At the MS2 level, cadmium telluride (P6<sub>3</sub>/mmc) (remark: doubtful) shows a mean density of states in a window of roughly ±0.2 eV centred on E<sub>F</sub> of 0.183 states/eV per atom. At the DFT (PBE) level, the lithium indium gallium arsenide Li<sub>2</sub>InGa<sub>2</sub>As (P3m1) shows a mean density of states in a window of roughly ±0.2 eV centred on E<sub>F</sub> of 0.260 states/eV per atom. At the r2SCAN meta-GGA level, Ga5PSb4 (P4/mmm) (at 4.5 GPa) (remark: doubtful) shows a mean density of states in a window of roughly ±0.2 eV centred on E<sub>F</sub> of 0.401 states/eV per atom. According to LAK, the chromium manganese boride CrMnB<sub>8</sub> (P2/m) has a mean density of states in a window of roughly ±0.2 eV centred on E<sub>F</sub> of 0.090 states/eV per atom, an electron spin polarization in an energy window around E<sub>F</sub> of 10.42 % and a highest spin moment of any atom of 0.864 μB. At the LDA+SOC level, the titanium tantalum carbide TiTaC<sub>2</sub> (P4/mmm) shows a mean density of states in a window of roughly ±0.2 eV centred on E<sub>F</sub> of 0.308 states/eV per atom and an average Fermi velocity of 6.608 10⁵ m/s. At the RPBE level, double perovskite Ba<sub>2</sub>CaOsO<sub>6</sub> (under 3 GPa) shows a mean density of states in a window of roughly ±0.2 eV centred on E<sub>F</sub> of 0.466 states/eV per atom, an electron spin polarization in an energy window around E<sub>F</sub> of 79.33 % and a highest spin moment of any atom of 1.180 μB. At the PW91 level, VTiCN (P4/mmm) (+2% uniaxial strain parallel to [001]) shows a mean density of states in a window of roughly ±0.2 eV centred on E<sub>F</sub> of 0.551 states/eV per atom and an average Fermi velocity of 4.753 10⁵ m/s. At the MS2 level, β-TaRu shows a mean density of states in a window of roughly ±0.2 eV centred on E<sub>F</sub> of 1.507 states/eV per atom and an average Fermi velocity of 3.524 10⁵ m/s. According to DFT (PBE), Heusler MnRu<sub>2</sub>Si (Fm-3m) has a mean density of states in a window of roughly ±0.2 eV centred on E<sub>F</sub> of 0.575 states/eV per atom, an average Fermi velocity of 2.977 10⁵ m/s, an electron spin polarization in an energy window around E<sub>F</sub> of 95.68 % and a highest spin moment of any atom of 2.835 μB. At the DFT (PBEsol) level, L12 Pt<sub>3</sub>In (Pm-3m) shows a mean density of states in a window of roughly ±0.2 eV centred on E<sub>F</sub> of 0.741 states/eV per atom and an average Fermi velocity of 3.976 10⁵ m/s. At the DFT (PBEsol) level, titanium monosilicide (Cmmm) ((100) in-plane biaxial strain of +1%) shows a mean density of states in a window of roughly ±0.2 eV centred on E<sub>F</sub> of 0.555 states/eV per atom, a ΔE vs. the undeformed cell of 1.686 meV per atom and a mean biaxial stress (tension positive) of 1.994 GPa. According to r2SCAN meta-GGA, Heusler Ni<sub>2</sub>MnGe (Fm-3m) has a mean density of states in a window of roughly ±0.2 eV centred on E<sub>F</sub> of 0.539 states/eV per atom, an average Fermi velocity of 5.018 10⁵ m/s, an electron spin polarization in an energy window around E<sub>F</sub> of -22.94 % and a highest spin moment of any atom of 3.672 μB.